1. bare RuAl(110), surface Ru atom (bonded to 6 Al and 4 Ru, and to Cl of the adsorbate; level with the adsorbate-free surface's top heavy atom; one of 4 alike) beside intact adsorbed TiCl4, coverage 1.00 per nm²: PBEsol ΔSCF on r2SCAN+rVV10 geometries (remark: its lab check passed, but had no case like this; partly dissociated, with a bond stretched by over 18%; its calibration, in a metal, may not carry over; at best metastable, as a reacted form is lower) binding energy of the Ru 3d5/2 photoemission line (zero at the Fermi level, calibrated using one measured line) 278.64 eV